First-principles data

Formula & System & Method & Remark & C_Q (e²qQ/h) of ¹⁷O [MHz] \\
\hline
a-InGaZnO$_4$ & O atom (bonded to 1 In and 2 Ga at 1.85 to 2.10 Å) (the higher in coupling of 2 such), defect-free, quenched sample 2 & HSE06 on r2SCAN geometries & such values missed their lab check; a learned potential made the glass & 5.39 \\